Calculated properties

| formula | symmetry | system | functional | result |
|---|---|---|---|---|
| Cu | Fm-3m | Ru_Cu–Ti_Cu defect pair, supercell of 108 sites, pair distance 3.61 Å, ideal sites 3.57 Å apart, 4 shared host neighbours | r2SCAN meta-GGA | local magnetic moment on Ru 0.00 μ_B; local magnetic moment on Ti 0.00 μ_B |
| Ir | Fm-3m | Ru impurity on the (111) surface, vicinal (332) face without reconstruction, 12.5 Å terraces separated by close-packed B ledges (triangular microfacets), one Ru solute per 8.1 Å of ledge, incorporated in place of an edge Ir atom | DFT (PBEsol) | local magnetic moment on Ru 0.0 μ_B |